## Ba2Pt6InSi in C2/m, no. 12
DFT-r2SCAN results
density of states at the Fermi energy including spin-orbit interaction: 0.38 per eV per atom

## AgAuSn4 in I-4m2, no. 119
DFT-r2SCAN results
density of states at the Fermi energy including spin-orbit interaction: 0.45 per eV per atom

## Sr2LaIr9 in R-3m, no. 166
DFT-r2SCAN results
density of states at the Fermi energy including spin-orbit interaction: 0.97 per eV per atom

## Y3Pd4Sn4 in Immm, no. 71
DFT-r2SCAN results
density of states at the Fermi energy including spin-orbit interaction: 0.44 per eV per atom

## Sr3BiO6 in R-3, no. 148
DFT-r2SCAN results
density of states at the Fermi energy including spin-orbit interaction: 0.63 per eV per atom

## Ti8AuSn2 in C2/m
DFT-r2SCAN results
density of states at the Fermi energy including spin-orbit interaction: 0.70 per eV per atom

## Sr2In2Bi2As in C2/m, no. 12
r2SCAN+rVV10 results
density of states at the Fermi energy including spin-orbit interaction: 0.27 per eV per atom

## PrHg in Pm-3m, no. 221
DFT-r2SCAN results
remark: 4f levels left out
density of states at the Fermi energy including spin-orbit interaction: 1.00 per eV per atom

## Y2GaSb in Cmcm
r2SCAN+rVV10 results
density of states at the Fermi energy including spin-orbit interaction: 0.31 per eV per atom

## InRh4Te8 in F-43m
r2SCAN+rVV10 results
density of states at the Fermi energy including spin-orbit interaction: 0.34 per eV per atom

## TiTaCrMn in F-43m, no. 216
DFT-r2SCAN results
density of states at the Fermi energy including spin-orbit interaction: 0.90 per eV per atom
spin-orbit-corrected cohesive energy E_coh: 4.73 eV per atom

## Ba8MgAu2 in C2/m, no. 12
DFT-r2SCAN results
density of states at the Fermi energy including spin-orbit interaction: 1.04 per eV per atom